Computed values

[mBEEF] VHf₅C₂N₄ (P3m1): density of states within about 0.4 eV of the Fermi level = 0.326 states/eV per atom
[r2SCAN] Ga₄CuRh₃Sr₂ (P4̄m2), Ga_Rh[0] (5-fold site), supercell size: 30 atoms: density of states within about 0.4 eV of the Fermi level = 0.491 states/eV per atom
[HSE06] WSi₄C₅ (P3m1): density of states within about 0.4 eV of the Fermi level = 0.136 states/eV per atom
[r2SCAN] Sc₄O₅ (I4/m), Hᵢ[0], supercell size: 36 atoms: density of states within about 0.4 eV of the Fermi level = 0.292 states/eV per atom
[mBEEF] Au₈PdMg₂ (C2/m): density of states within about 0.4 eV of the Fermi level = 0.272 states/eV per atom
[LDA] AlAu (Pnma): density of states within about 0.4 eV of the Fermi level = 0.238 states/eV per atom
[HSE03] Ga₂Ag₃Sc₂ (C2/m), Si_Ga, substitution level 1/8: density of states within about 0.4 eV of the Fermi level = 0.453 states/eV per atom
[MVS] IrRb₂F₆ (Fm3̄m), V_Rb[0], supercell size: 36 atoms (remark: doubtful: the average over energy may be far from the value at the Fermi level itself, and can even change the other way): density of states within about 0.4 eV of the Fermi level = 0.338 states/eV per atom, spin polarisation near the Fermi level = -85.92 %
[r2SCAN] Au₂ScMgSi₂ (Amm2): density of states within about 0.4 eV of the Fermi level = 0.296 states/eV per atom
[r2SCAN+rVV10+SOC] Hf₅Te₄ (I4/m): density of states within about 0.4 eV of the Fermi level = 0.554 states/eV per atom
[r2SCAN] FeCrTa₂ (Fm3̄m): density of states within about 0.4 eV of the Fermi level = 0.535 states/eV per atom
[r2SCAN] Ti₄GeN₂ (Cmcm): density of states within about 0.4 eV of the Fermi level = 0.475 states/eV per atom